DFT results

Compound, Space group, System, Functional, Remark, Migration energy E_m within the (001) plane excluding ZPE [eV], ZPE-corrected diffusion barrier in the (001) plane [eV]
Re, P6₃/mmc, C diffusing interstitially, r2SCAN, this method missed its lab check on diffusivities, 2.47, 2.42